Relaxed structures from a DFT study of AlH(CH3)2 adsorbed on Al-terminated Al3Ti(110) precovered with 8.6 Br per nm²

They can include metastable forms and reference structures, such as a clean host or a free molecule. Learned potentials proposed many of the starting structures, and made any amorphous part.

A slab (Al67Br12C2H7Ti18), relaxed in rev-vdW-DF2 with the first 48 atoms held:
106
Lattice="10.842 0 0 -2.7105 12.9145 0 0 0 27.5" pbc="T T F"
Al 1.355 2.152 6
Al 4.066 2.152 6
Al 6.776 2.152 6
Al 9.487 2.152 6
Al -1.355 6.457 6
Al 1.355 6.457 6
Al 4.066 6.457 6
Al 6.776 6.457 6
Al -1.355 10.762 6
Al 1.355 10.762 6
Al 4.066 10.762 6
Al 6.776 10.762 6
Al 0 0 7.355
Ti 2.711 0 7.355
Al 5.421 0 7.355
Ti 8.132 0 7.355
Ti 0 4.305 7.355
Al 2.71 4.305 7.355
Ti 5.421 4.305 7.355
Al 8.132 4.305 7.355
Al 0 8.61 7.355
Ti 2.711 8.61 7.355
Al 5.421 8.61 7.355
Ti 8.131 8.61 7.355
Al 1.355 2.152 8.71
Al 4.066 2.152 8.71
Al 6.776 2.152 8.71
Al 9.487 2.152 8.71
Al -1.355 6.457 8.71
Al 1.355 6.457 8.71
Al 4.066 6.457 8.71
Al 6.776 6.457 8.71
Al -1.355 10.762 8.71
Al 1.355 10.762 8.71
Al 4.066 10.762 8.71
Al 6.776 10.762 8.71
Ti 0 0 10.066
Al 2.711 0 10.066
Ti 5.421 0 10.066
Al 8.132 0 10.066
Al 0 4.305 10.066
Ti 2.71 4.305 10.066
Al 5.421 4.305 10.066
Ti 8.132 4.305 10.066
Ti 0 8.61 10.066
Al 2.711 8.61 10.066
Ti 5.421 8.61 10.066
Al 8.131 8.61 10.066
Al 1.364 6.48 11.329
Al 4.071 2.148 11.442
Al 9.481 2.16 11.421
Al -1.331 6.487 11.37
Al 4.042 6.474 11.404
Al 6.762 6.469 11.367
Al -1.364 10.694 11.392
Al 1.348 10.729 11.365
Al 4.072 10.763 11.393
Al 6.781 2.147 11.505
Al 1.336 2.172 11.507
Al 6.754 10.72 11.489
Ti -0.034 4.37 12.73
Ti 5.399 4.355 12.745
Ti 8.165 8.584 12.729
Al 8.157 4.438 12.844
Al 0.016 8.62 12.84
Ti 2.726 8.615 12.781
Al 5.404 8.559 12.801
Al 8.131 12.678 12.849
Ti 0.006 12.863 12.763
Ti 5.482 12.9 12.813
Al 5.411 0.093 12.938
Al 2.716 4.302 12.92
Al 1.282 6.395 13.877
Al 6.809 6.594 14.044
Al 1.488 10.78 14.042
Al 9.658 2.194 14.069
Al 4.168 6.402 14.104
Al 9.468 6.505 14.089
Al -1.191 10.741 14.085
Al 4.168 10.757 14.066
Al 4.046 2.203 14.182
Al 7.05 1.075 14.857
Br 1.875 1.15 14.911
Br 6.587 3.561 15.024
Al 6.487 11.915 15.098
Br 7.848 9.556 15.21
Al 0.15 4.292 15.443
Br 2.516 7.658 15.585
H 4.242 2.364 15.853
Br 0.349 10.523 16.218
Br 5.911 6.746 16.297
Br 4.637 10.3 16.398
Br -1.092 6.348 16.545
Br 9.569 2.709 16.651
Br 2.005 4.32 16.931
Br 6.357 0.659 17.144
Br 7.581 12.351 17.104
Al 4.317 2.243 17.582
H 2.873 0.093 17.72
H 6.118 4.082 17.965
C 3.033 0.984 18.343
H 2.056 1.463 18.508
C 5.219 3.724 18.487
H 4.559 4.587 18.657
H 3.409 0.643 19.322
H 5.538 3.35 19.475

A slab (Al67Br12C2H7Ti18), relaxed in rev-vdW-DF2 with the first 48 atoms held:
106
Lattice="10.842 0 0 -2.7105 12.9145 0 0 0 27.5" pbc="T T F"
Al 1.355 2.152 6
Al 4.066 2.152 6
Al 6.776 2.152 6
Al 9.487 2.152 6
Al -1.355 6.457 6
Al 1.355 6.457 6
Al 4.066 6.457 6
Al 6.776 6.457 6
Al -1.355 10.762 6
Al 1.355 10.762 6
Al 4.066 10.762 6
Al 6.776 10.762 6
Al 0 0 7.355
Ti 2.711 0 7.355
Al 5.421 0 7.355
Ti 8.132 0 7.355
Ti 0 4.305 7.355
Al 2.71 4.305 7.355
Ti 5.421 4.305 7.355
Al 8.132 4.305 7.355
Al 0 8.61 7.355
Ti 2.711 8.61 7.355
Al 5.421 8.61 7.355
Ti 8.131 8.61 7.355
Al 1.355 2.152 8.71
Al 4.066 2.152 8.71
Al 6.776 2.152 8.71
Al 9.487 2.152 8.71
Al -1.355 6.457 8.71
Al 1.355 6.457 8.71
Al 4.066 6.457 8.71
Al 6.776 6.457 8.71
Al -1.355 10.762 8.71
Al 1.355 10.762 8.71
Al 4.066 10.762 8.71
Al 6.776 10.762 8.71
Ti 0 0 10.066
Al 2.711 0 10.066
Ti 5.421 0 10.066
Al 8.132 0 10.066
Al 0 4.305 10.066
Ti 2.71 4.305 10.066
Al 5.421 4.305 10.066
Ti 8.132 4.305 10.066
Ti 0 8.61 10.066
Al 2.711 8.61 10.066
Ti 5.421 8.61 10.066
Al 8.131 8.61 10.066
Al 9.488 2.148 11.412
Al -1.328 6.483 11.4
Al 1.378 6.475 11.353
Al 4.047 6.488 11.39
Al 6.765 6.484 11.356
Al -1.376 10.701 11.395
Al 1.339 10.73 11.382
Al 4.064 10.765 11.399
Al 1.356 2.156 11.498
Al 4.073 2.152 11.454
Al 6.785 2.157 11.534
Al 6.746 10.721 11.498
Ti -0.003 4.341 12.679
Ti 5.402 4.367 12.72
Ti 8.156 8.573 12.726
Al 8.159 4.441 12.812
Al 0.01 8.585 12.848
Ti 2.718 8.601 12.784
Al 5.401 8.55 12.806
Ti 0.004 12.865 12.769
Ti 5.458 12.911 12.846
Al 2.737 4.27 12.863
Al 8.106 12.695 12.864
Al 5.422 0.078 12.993
Al 1.236 6.355 13.932
Al 6.822 6.548 14.035
Al 9.571 2.281 14.052
Al 4.166 6.401 14.084
Al -1.177 10.695 14.069
Al 4.157 10.736 14.076
Al 1.483 10.779 14.069
Al 3.916 2.176 14.196
Al 9.472 6.424 14.21
Al 1.046 3.552 14.892
Br 1.594 0.925 15.016
Al 7.205 1.116 15.044
Br 6.087 3.434 15.048
Al 6.471 11.87 15.12
Br 7.833 9.573 15.204
Br 2.511 7.544 15.637
H 3.808 2.204 15.881
Br 0.348 10.488 16.231
Br 5.916 6.714 16.268
Br 8.998 2.612 16.439
Br 4.616 10.215 16.387
Br -1.163 6.606 16.542
Br 5.985 0.44 17.044
Br 1.698 4.048 17.07
Br 7.423 12.317 17.201
Al 4.045 2.114 17.608
H 2.472 0.052 17.836
H 4.762 4.589 17.902
H 6.083 3.504 18.385
C 4.991 3.635 18.396
C 2.852 0.844 18.494
H 1.987 1.364 18.932
H 3.402 0.354 19.316
H 4.674 3.724 19.449

A slab (Al67Br12C2H7Ti18), relaxed in rev-vdW-DF2 with the first 48 atoms held:
106
Lattice="10.842 0 0 -2.7105 12.9145 0 0 0 27.5" pbc="T T F"
Al 1.355 2.152 6
Al 4.066 2.152 6
Al 6.776 2.152 6
Al 9.487 2.152 6
Al -1.355 6.457 6
Al 1.355 6.457 6
Al 4.066 6.457 6
Al 6.776 6.457 6
Al -1.355 10.762 6
Al 1.355 10.762 6
Al 4.066 10.762 6
Al 6.776 10.762 6
Al 0 0 7.355
Ti 2.711 0 7.355
Al 5.421 0 7.355
Ti 8.132 0 7.355
Ti 0 4.305 7.355
Al 2.71 4.305 7.355
Ti 5.421 4.305 7.355
Al 8.132 4.305 7.355
Al 0 8.61 7.355
Ti 2.711 8.61 7.355
Al 5.421 8.61 7.355
Ti 8.131 8.61 7.355
Al 1.355 2.152 8.71
Al 4.066 2.152 8.71
Al 6.776 2.152 8.71
Al 9.487 2.152 8.71
Al -1.355 6.457 8.71
Al 1.355 6.457 8.71
Al 4.066 6.457 8.71
Al 6.776 6.457 8.71
Al -1.355 10.762 8.71
Al 1.355 10.762 8.71
Al 4.066 10.762 8.71
Al 6.776 10.762 8.71
Ti 0 0 10.066
Al 2.711 0 10.066
Ti 5.421 0 10.066
Al 8.132 0 10.066
Al 0 4.305 10.066
Ti 2.71 4.305 10.066
Al 5.421 4.305 10.066
Ti 8.132 4.305 10.066
Ti 0 8.61 10.066
Al 2.711 8.61 10.066
Ti 5.421 8.61 10.066
Al 8.131 8.61 10.066
Al 4.094 2.168 11.349
Al 9.476 2.15 11.4
Al 1.379 2.16 11.438
Al -1.346 6.454 11.405
Al 1.378 6.483 11.364
Al 6.761 6.458 11.362
Al -1.384 10.724 11.427
Al 1.327 10.758 11.377
Al 4.058 10.766 11.391
Al 4.038 6.471 11.491
Al 6.76 10.744 11.526
Al 6.786 2.162 11.565
Ti 5.378 4.372 12.737
Ti 2.688 8.642 12.75
Ti 8.114 8.559 12.749
Ti -0.035 4.323 12.81
Al 2.67 4.309 12.795
Al -0.014 8.641 12.839
Al 5.394 8.551 12.824
Ti 0.004 12.879 12.796
Ti 5.418 12.878 12.81
Al 5.431 0.019 12.888
Al 8.129 4.391 12.897
Al 8.125 12.882 12.94
Al 3.975 2.144 13.903
Al 1.21 6.408 13.955
Al 9.334 2.109 14.069
Al 1.174 2.183 14.11
Al 6.69 6.487 14.083
Al 4.18 10.696 14.075
Al 1.492 10.779 14.077
Al 9.407 6.533 14.169
Al -1.157 10.857 14.159
Al 4.125 5.762 14.609
Al 7.07 0.876 15.091
Al 6.521 11.872 15.051
Br 5.727 3.164 15.188
Br 7.913 9.596 15.186
Br 2.748 7.699 15.379
Br 2.697 1.025 15.737
Br 0.955 4.109 15.717
H 3.882 5.13 16.175
Br 0.435 10.437 16.264
Br 8.741 2.66 16.362
Br -0.815 6.907 16.434
Br 4.831 10.145 16.368
Br 6.51 6.614 16.704
Br 5.963 0.25 17.034
Br 7.68 12.516 16.973
Al 4.535 5.479 17.752
H 6.106 3.476 18.284
H 3.617 7.864 18.29
H 4.405 2.991 18.394
H 2.343 6.634 18.459
C 5.109 3.814 18.6
C 3.416 6.834 18.619
H 5.135 3.955 19.693
H 3.593 6.795 19.706

A slab (Al67Br12C2H7Ti18), relaxed in rev-vdW-DF2 with the first 48 atoms held:
106
Lattice="10.842 0 0 -2.7105 12.9145 0 0 0 27.5" pbc="T T F"
Al 1.355 2.152 6
Al 4.066 2.152 6
Al 6.776 2.152 6
Al 9.487 2.152 6
Al -1.355 6.457 6
Al 1.355 6.457 6
Al 4.066 6.457 6
Al 6.776 6.457 6
Al -1.355 10.762 6
Al 1.355 10.762 6
Al 4.066 10.762 6
Al 6.776 10.762 6
Al 0 0 7.355
Ti 2.711 0 7.355
Al 5.421 0 7.355
Ti 8.132 0 7.355
Ti 0 4.305 7.355
Al 2.71 4.305 7.355
Ti 5.421 4.305 7.355
Al 8.132 4.305 7.355
Al 0 8.61 7.355
Ti 2.711 8.61 7.355
Al 5.421 8.61 7.355
Ti 8.131 8.61 7.355
Al 1.355 2.152 8.71
Al 4.066 2.152 8.71
Al 6.776 2.152 8.71
Al 9.487 2.152 8.71
Al -1.355 6.457 8.71
Al 1.355 6.457 8.71
Al 4.066 6.457 8.71
Al 6.776 6.457 8.71
Al -1.355 10.762 8.71
Al 1.355 10.762 8.71
Al 4.066 10.762 8.71
Al 6.776 10.762 8.71
Ti 0 0 10.066
Al 2.711 0 10.066
Ti 5.421 0 10.066
Al 8.132 0 10.066
Al 0 4.305 10.066
Ti 2.71 4.305 10.066
Al 5.421 4.305 10.066
Ti 8.132 4.305 10.066
Ti 0 8.61 10.066
Al 2.711 8.61 10.066
Ti 5.421 8.61 10.066
Al 8.131 8.61 10.066
Al 4.095 2.167 11.349
Al 9.476 2.149 11.4
Al 1.379 2.16 11.439
Al -1.346 6.453 11.405
Al 1.378 6.483 11.364
Al 6.761 6.458 11.362
Al -1.384 10.723 11.427
Al 1.327 10.758 11.377
Al 4.058 10.766 11.391
Al 4.039 6.47 11.491
Al 6.76 10.744 11.526
Al 6.787 2.162 11.565
Ti 5.378 4.372 12.737
Ti 2.689 8.641 12.75
Ti 8.114 8.559 12.749
Ti -0.034 4.323 12.811
Al 2.671 4.309 12.795
Al -0.014 8.641 12.839
Al 5.394 8.552 12.823
Ti 0.004 12.879 12.796
Ti 5.418 12.878 12.81
Al 5.431 0.018 12.888
Al 8.129 4.391 12.897
Al 8.125 12.882 12.94
Al 3.975 2.144 13.903
Al 1.21 6.409 13.953
Al 9.334 2.109 14.068
Al 1.175 2.182 14.111
Al 6.69 6.488 14.082
Al 4.18 10.695 14.075
Al 1.493 10.778 14.077
Al 9.407 6.532 14.17
Al -1.157 10.858 14.159
Al 4.127 5.757 14.614
Al 7.071 0.875 15.091
Al 6.522 11.872 15.051
Br 5.727 3.164 15.188
Br 7.913 9.597 15.186
Br 2.75 7.696 15.378
Br 2.699 1.024 15.737
Br 0.954 4.107 15.718
H 3.88 5.125 16.18
Br 0.436 10.435 16.265
Br 8.742 2.66 16.361
Br -0.822 6.903 16.437
Br 4.83 10.146 16.368
Br 6.498 6.629 16.704
Br 5.965 0.251 17.034
Br 7.68 12.516 16.973
Al 4.534 5.479 17.756
H 6.121 3.483 18.264
H 3.585 7.852 18.302
H 4.425 3.001 18.437
H 2.322 6.607 18.438
C 5.135 3.826 18.607
C 3.39 6.817 18.618
H 5.196 3.984 19.697
H 3.549 6.769 19.707

A slab (Al66Br12Ti18), relaxed in rev-vdW-DF2 with the first 48 atoms held:
96
Lattice="10.842 0 0 -2.7105 12.9145 0 0 0 27.5" pbc="T T F"
Al 1.355 2.152 6
Al 4.066 2.152 6
Al 6.776 2.152 6
Al 9.487 2.152 6
Al -1.355 6.457 6
Al 1.355 6.457 6
Al 4.066 6.457 6
Al 6.776 6.457 6
Al -1.355 10.762 6
Al 1.355 10.762 6
Al 4.066 10.762 6
Al 6.776 10.762 6
Al 0 0 7.355
Ti 2.711 0 7.355
Al 5.421 0 7.355
Ti 8.132 0 7.355
Ti 0 4.305 7.355
Al 2.71 4.305 7.355
Ti 5.421 4.305 7.355
Al 8.132 4.305 7.355
Al 0 8.61 7.355
Ti 2.711 8.61 7.355
Al 5.421 8.61 7.355
Ti 8.131 8.61 7.355
Al 1.355 2.152 8.71
Al 4.066 2.152 8.71
Al 6.776 2.152 8.71
Al 9.487 2.152 8.71
Al -1.355 6.457 8.71
Al 1.355 6.457 8.71
Al 4.066 6.457 8.71
Al 6.776 6.457 8.71
Al -1.355 10.762 8.71
Al 1.355 10.762 8.71
Al 4.066 10.762 8.71
Al 6.776 10.762 8.71
Ti 0 0 10.066
Al 2.711 0 10.066
Ti 5.421 0 10.066
Al 8.132 0 10.066
Al 0 4.305 10.066
Ti 2.71 4.305 10.066
Al 5.421 4.305 10.066
Ti 8.132 4.305 10.066
Ti 0 8.61 10.066
Al 2.711 8.61 10.066
Ti 5.421 8.61 10.066
Al 8.131 8.61 10.066
Al 4.071 2.15 11.371
Al 9.481 2.158 11.415
Al -1.342 6.465 11.414
Al 1.366 6.479 11.366
Al 4.043 6.489 11.39
Al 6.755 6.472 11.363
Al -1.362 10.699 11.413
Al 1.349 10.726 11.385
Al 4.078 10.764 11.404
Al 6.762 10.748 11.529
Al 1.363 2.14 11.557
Al 6.779 2.172 11.553
Ti -0.005 4.317 12.699
Ti 5.372 4.348 12.747
Ti 8.15 8.563 12.742
Ti 8.154 0.025 12.84
Al 2.707 4.333 12.818
Al 5.408 8.527 12.817
Ti 2.719 8.608 12.8
Ti 0.021 12.853 12.764
Al 5.439 0.041 12.925
Al 8.131 4.376 12.854
Al 0.001 8.607 12.861
Al 8.124 12.803 12.879
Al 3.907 2.169 13.911
Al 1.217 6.356 13.958
Al 9.524 2.265 14.088
Al 4.162 6.399 14.092
Al 6.817 6.465 14.059
Al 4.18 10.742 14.089
Al -1.183 10.805 14.125
Al 1.487 10.781 14.086
Al 9.467 6.424 14.213
Al 1.047 3.529 14.939
Al 7.096 1.066 15.117
Al 6.498 11.936 15.085
Br 7.855 9.585 15.185
Br 2.29 1.097 15.323
Br 5.538 3.28 15.267
Br 2.532 7.578 15.621
Br 0.343 10.475 16.241
Br 5.923 6.621 16.295
Br 8.698 2.747 16.372
Br 4.761 10.215 16.377
Br -1.151 6.637 16.538
Br 5.858 0.345 16.957
Br 1.784 4.135 17.029
Br 7.642 12.541 17.014
